{"compound": "K3SmAs2S8", "space_group": "C2/c", "method": "r2SCAN+rVV10", "nearest neighbours (As–S) [Å]": 2.13, "nearest neighbours (Sm–S) [Å]": 2.82, "nearest neighbours (K–S) [Å]": 3.12}
{"compound": "Sr2Ir3ZnSn4", "space_group": "P-4m2", "method": "r2SCAN", "nearest neighbours (Ir–Sn) [Å]": 2.64, "nearest neighbours (Zn–Sn) [Å]": 2.70, "nearest neighbours (Sr–Sn) [Å]": 3.46}
{"compound": "monoclinic As₄HfNi₂Pd₂Ti₂", "space_group": "Pm", "method": "r2SCAN", "nearest neighbours (Ni–As) [Å]": 2.40, "nearest neighbours (Pd–As) [Å]": 2.43, "nearest neighbours (Ti–As) [Å]": 2.51, "nearest neighbours (Hf–As) [Å]": 2.66}
{"compound": "tetragonal CuO₆RhSr₂", "space_group": "I4/m", "method": "r2SCAN", "nearest neighbours (Rh–O) [Å]": 1.94, "nearest neighbours (Cu–O) [Å]": 1.97, "nearest neighbours (Sr–O) [Å]": 2.55}
{"compound": "orthorhombic Ge₈Mn₂Nb₉", "space_group": "Pnma", "method": "r2SCAN", "nearest neighbours (Mn–Ge) [Å]": 2.55, "nearest neighbours (Nb–Ge) [Å]": 2.61, "nearest neighbours (Nb–Nb) [Å]": 2.61}
{"compound": "monoclinic MnO₈RbW₂", "space_group": "C2/m", "method": "r2SCAN+U", "nearest neighbours (W–O) [Å]": 1.74, "nearest neighbours (Mn–O) [Å]": 1.91, "nearest neighbours (Rb–O) [Å]": 2.99}
{"compound": "orthorhombic Al₂La₃Sn₂", "space_group": "Immm", "method": "r2SCAN", "nearest neighbours (Al–Al) [Å]": 2.52, "nearest neighbours (Al–Sn) [Å]": 2.71, "nearest neighbours (La–Sn) [Å]": 3.33, "nearest neighbours (La–Al) [Å]": 3.38}
{"compound": "triclinic C₁₄H₁₁FN₂OS", "space_group": "P1̄", "method": "r2SCAN+rVV10", "nearest neighbours (C–S) [Å]": 1.67}
{"compound": "Ba3SrCu", "space_group": "P21/m", "method": "r2SCAN", "nearest neighbours (Cu–Cu) [Å]": 2.58, "nearest neighbours (Ba–Cu) [Å]": 3.10, "nearest neighbours (Ba–Sr) [Å]": 4.14}
{"compound": "tetragonal Mo₄Sc₃", "space_group": "I4/mmm", "method": "r2SCAN", "nearest neighbours (Mo–Mo) [Å]": 2.64, "nearest neighbours (Sc–Mo) [Å]": 2.89}
{"compound": "triclinic C₆H₉ClN₂", "space_group": "P1̄", "method": "r2SCAN+rVV10", "nearest neighbours (C–H) [Å]": 1.08, "nearest neighbours (C–N) [Å]": 1.34, "nearest neighbours (N–N) [Å]": 1.35, "nearest neighbours (C–Cl) [Å]": 1.84}
{"compound": "monoclinic As₂C₃Y₈", "space_group": "C2/m", "method": "r2SCAN", "nearest neighbours (Y–C) [Å]": 2.46, "nearest neighbours (Y–As) [Å]": 2.84}